Q: What does PBEsol give for Sr$_{8}$LaY$_{7}$Te$_{4}$S$_{12}$ (space group R3m)?
A: The shear modulus of elasticity is 41 GPa and the Young modulus is 102 GPa.

Task: estimate the r²SCAN+rVV10 result for PrRhO$_{3}$ (space group Pnma).
Answer: shear modulus of elasticity 68 GPa and Young modulus 183 GPa

Q: What does r²SCAN give for W$_{6}$ReIr (space group Pm$\bar{3}$)?
A: The shear modulus of elasticity is 148 GPa and the Young modulus is 386 GPa.

Q: What does r²SCAN give for YMg$_{9}$ (space group R$\bar{3}$m)?
A: The shear modulus of elasticity is 19 GPa and the Young modulus is 49 GPa.

Task: estimate the r²SCAN result for HfTiN (space group Cmmm).
Answer: shear modulus of elasticity 114 GPa and Young modulus 290 GPa

Task: estimate the r²SCAN result for CuBS$_{2}$ (space group Pna2$_{1}$).
Answer: shear modulus of elasticity 71 GPa and Young modulus 178 GPa

Task: estimate the r²SCAN result for CdGaAsS (space group Pmn2$_{1}$).
Answer: shear modulus of elasticity 29 GPa and Young modulus 76 GPa

Q: What does r²SCAN give for PtCu$_{6}$Au (space group Fm$\bar{3}$m)?
A: The shear modulus of elasticity is 66 GPa and the Young modulus is 177 GPa.

Q: What does r²SCAN+rVV10 give for RbBa$_{2}$GaTe$_{4}$ (space group Pnma)?
A: The shear modulus of elasticity is 11 GPa and the Young modulus is 28 GPa.

Q: What does r²SCAN give for WRe$_{2}$N (space group P3m1)?
A: The shear modulus of elasticity is 206 GPa and the Young modulus is 526 GPa.

Task: estimate the r²SCAN+U result for rutile molybdenum dioxide.
Answer: shear modulus of elasticity 100 GPa and Young modulus 263 GPa

Task: estimate the r²SCAN+rVV10 result for ordered Sb$_{2}$Te$_{0.5}$Se$_{2.5}$ (space group P2$_{1}$).
Answer: shear modulus of elasticity 13 GPa and Young modulus 33 GPa

Q: What does r²SCAN+U give for Rb$_{3}$CuO$_{3}$ (space group P2$_{1}$/c)?
A: The shear modulus of elasticity is 13 GPa and the Young modulus is 34 GPa.

Task: estimate the r²SCAN result for Ca$_{2}$Cu$_{3}$Zn$_{8}$Al$_{6}$ (space group P$\bar{1}$).
Answer: shear modulus of elasticity 65 GPa and Young modulus 158 GPa

Task: estimate the r²SCAN result for AlNbO$_{3}$ (space group Pca2$_{1}$).
Answer: shear modulus of elasticity 74 GPa and Young modulus 192 GPa

Q: What does r²SCAN+rVV10 give for cubic BaCl2 (space group Fm-3m)?
A: The shear modulus of elasticity is 13 GPa and the Young modulus is 36 GPa.

Task: estimate the r²SCAN+D4 result for ScSbTe3 (space group R-3).
Answer: shear modulus of elasticity 18 GPa and Young modulus 49 GPa

Q: What does r²SCAN give for CaGa$_{2}$Al$_{2}$Ti$_{5}$N$_{10}$ (space group P3m1)?
A: The shear modulus of elasticity is 141 GPa and the Young modulus is 351 GPa.

Q: What does PBEsol give for HfTaCP (space group P$\bar{6}$m2)?
A: The shear modulus of elasticity is 155 GPa and the Young modulus is 381 GPa.

Q: What does LDA give for Au$_{2}$Be (space group I4/mmm)?
A: The shear modulus of elasticity is 39 GPa and the Young modulus is 110 GPa.

Q: What does r²SCAN give for tetragonal Nb$_{3}$Si?
A: The shear modulus of elasticity is 78 GPa and the Young modulus is 205 GPa.

Task: estimate the r²SCAN result for Y$_{3}$CN (space group Imm2).
Answer: shear modulus of elasticity 74 GPa and Young modulus 177 GPa

Task: estimate the r²SCAN result for Re$_{4}$IrAl$_{2}$ (space group I4/mmm).
Answer: shear modulus of elasticity 135 GPa and Young modulus 352 GPa

Task: estimate the r²SCAN+rVV10 result for magnesium selenide (space group P6$_{3}$/mmc).
Answer: shear modulus of elasticity 17.8 GPa and Young modulus 48.3 GPa

Task: estimate the r²SCAN result for TiVC$_{2}$ (space group P6$_{3}$/mmc).
Answer: shear modulus of elasticity 155 GPa and Young modulus 392 GPa

Task: estimate the r²SCAN result for HoYO$_{2}$(O$_{2}$) (space group Cm).
Answer: shear modulus of elasticity 52 GPa and Young modulus 140 GPa

Q: What does r²SCAN give for ReFe3Si4 (space group Im-3m)?
A: The shear modulus of elasticity is 120 GPa and the Young modulus is 314 GPa.

Q: What does r²SCAN+rVV10 give for NaAg$_{3}$Si$_{2}$O$_{6}$ (space group Pca2$_{1}$)?
A: The shear modulus of elasticity is 22 GPa and the Young modulus is 62 GPa.

Q: What does r²SCAN+rVV10 give for BeSnN2 (space group I-42d)?
A: The shear modulus of elasticity is 101 GPa and the Young modulus is 254 GPa.

Task: estimate the r²SCAN+rVV10 result for BiIn$_{2}$S$_{4}$ (space group P4/nnc).
Answer: shear modulus of elasticity 15 GPa and Young modulus 37 GPa

Q: What does r²SCAN+rVV10 give for Ba2FeSbS5 (space group Pnma)?
A: The shear modulus of elasticity is 20 GPa and the Young modulus is 49 GPa.

Q: What does r²SCAN+rVV10 give for PtSn3Se4S4 (space group P-3m1)?
A: The shear modulus of elasticity is 24 GPa and the Young modulus is 59 GPa.